| formula | space group | method | remark | result |
|---|---|---|---|---|
| Al3AgY2 | R-3m | DFT-r2SCAN | - | ΔH_f -0.51 eV per atom |
| Bi2CoHf6(10-10) slab | P-62m | DFT-r2SCAN | on (10−10), next to Hf | r²SCAN barrier height E_b for dissociative chemisorption of gaseous CH4 0.189 eV; DFT-r2SCAN energy of side-by-side CH4 dissociation products -1.22 eV; CH4 dissociation TS energy (r2SCAN) 0.19 eV |